First-principles data

At the r2SCAN+rVV10 level, C8H20N6S2 [Cc, monoclinic] shows a m* of holes at 4° from the a-axis of 24 mₑ and a m*_h,b of 40 mₑ.
According to r2SCAN+rVV10, Ca2 La1 Li1 Te4 [P2/m, monoclinic] has a hole effective mass at 6 degrees from the direction perpendicular to the bc plane of 0.45 mₑ, a hole effective mass at 6 degrees from the crystallographic c direction of 1.0 mₑ and a m*_h,b of 1.3 mₑ.
At the r2SCAN+rVV10 level, Br6 Tl2 U1 [P-1, triclinic] shows an effective hole mass along a direction tilted 24° from the normal to the a–b plane of 5.4 mₑ, a m* of holes at 15° from the a-axis of 8.5 mₑ and a hole mass along an axis tilted 7° from [01−1] of 31 mₑ.
According to r2SCAN, AgHgPuO5 [C2/c] has a m* of holes at 8° from the a-axis of 2.8 mₑ, an effective hole mass along a direction tilted 8° from the normal to the a–b plane of 4.4 mₑ and a m*_h,b of 5.9 mₑ.
At the r2SCAN level, Al2 Np2 O5 [P4/mmm, tetragonal] shows a m_h* (ab plane) of 0.78 mₑ.
At the r2SCAN+rVV10 level, Ag1 Ba4 Ga1 S6 [P21/c, monoclinic] shows a m*_h,b of 6.9 mₑ, a hole effective mass at 3 degrees from the crystallographic c direction of 8.3 mₑ and a hole effective mass at 3 degrees from the direction perpendicular to the bc plane of 19 mₑ.
According to r2SCAN, Eu1 Ge1 O6 Sb1 [P312, trigonal] has a m_h* (ab plane) of 4.1 mₑ and a hole effective mass along the c axis of 3.9 mₑ.
At the r2SCAN level, Gd1 Lu1 S3 [Cmcm, orthorhombic] shows a hole effective mass along the c axis of 0.35 mₑ, a m*_h,b of 1.4 mₑ and an effective mass of holes in the a direction of 1.6 mₑ.
At the r2SCAN level, F5 K1 Li1 Rh1 [C2/c, monoclinic] shows a hole effective mass along the c axis of 1.6 mₑ.
At the r2SCAN level, O12 P3 Rb1 Th2 [C2/c, monoclinic] shows a m*_h,b of 2.1 mₑ, a hole effective mass at 4 degrees from the crystallographic c direction of 5.4 mₑ and a hole effective mass at 4 degrees from the direction perpendicular to the bc plane of 29 mₑ.
At the r2SCAN+U+rVV10 level, I4 Tl1 V1 [P-1, triclinic] shows a hole mass along an axis tilted 14° from [1−11] of 0.34 mₑ, a hole effective mass at 28 degrees from the direction perpendicular to the bc plane of 1.1 mₑ and a hole mass along an axis tilted 12° from [1−1−1] of 4.7 mₑ.
According to r2SCAN, K3LiBe2H8 [P-3m1] has a m_h* (ab plane) of 4.1 mₑ and a hole effective mass along the c axis of 0.91 mₑ.